Simulation summary

Calculations on the (11-20) surface of CaPdCuGa [R3m] (17.1 Å film) with HSE06 hybrid DFT (remark: doubtful: it includes the strain energy of another functional's geometry) yield a surface energy of 1.05 J/m².
With r2SCAN meta-GGA, we obtain for La10Ag8ZnCu [I4/mmm] a ρ of 7.247 g/cm³, an average nearest-neighbor distance ⟨dNN⟩ of 3.271 angstrom, a length of lattice vector a of 5.364 angstrom, a lattice parameter c of 37.93 angstrom, an average distance between Cu and its 8 nearest neighbours of 3.210 angstrom and an average distance between Zn and its 8 nearest neighbours of 3.210 angstrom.
Calculations on Cd₄ZnSe₃S₂ [C2] with DFT (PBEsol) yield a volume per atom of 25.5 A^3/atom.
Calculations on a (110) slab of Sr₂AgZn [P4/mmm] (10.9-Å-thick slab) with OFR2 yield a density of states within about 0.2 eV of the Fermi energy of 0.855 states/eV per atom.
Calculations on As-site Si (Si_As) in In₄NP₂As [Pm] (1/4 substitution) with GAM (remark: doubtful: it includes the strain energy of another functional's geometry) yield a substitutional energy of 1.55 eV.
Calculations on Pd-site In (In_Pd) in BaPdRhGe₂ [I4̄m2] (1/5 substitution) with HSE06 hybrid DFT yield a density of states within about 0.4 eV of the Fermi energy of 0.472 states/eV per atom.
With MACE-MPA-0 (machine-learned potential), we obtain for a neutral vacancy on the Rh sublattice (V_Rh) in RhCo₂Pt [P4/mmm] (supercell size: 32 atoms, reference: pure elements) a formation energy E_f of 1.62 eV.
With DFT-LDA, we obtain for a neutral Ca self-interstitial (Caᵢ) in Ca₄Mg₃ [R3̄] (28 atoms/cell) a density of states within about 0.4 eV of the Fermi energy of 0.869 states/eV per atom.
Calculations on a neutral vacancy on the N sublattice (V_N) in Y₄N₂S₂Se [C2/m] (27 atoms/cell) with r2SCAN meta-GGA yield an average outward breathing displacement of the defect's nearest neighbours of 0.169 angstrom and a max. displacement of host atoms of 0.271 angstrom.
Calculations on neutral N in an interstitial position (Nᵢ) in HfZrAsP [R3m] (28 atoms/cell) with DFT (PBEsol) yield a density of states within about 0.4 eV of the Fermi energy of 0.227 states/eV per atom.
With r2SCAN meta-GGA, we obtain for a neutral vacancy on the Sb sublattice (V_Sb) in GaAlNSb [Cc] (40 atoms/cell) an average outward breathing displacement of the defect's nearest neighbours of -0.136 angstrom and a max. displacement of host atoms of 0.991 angstrom.
Calculations on a (112̄0) slab of Na₂TiTeO₆ [R3̄] (5.4-Å-thick slab) with HSE06 hybrid DFT yield an electron affinity χ of 2.91 eV.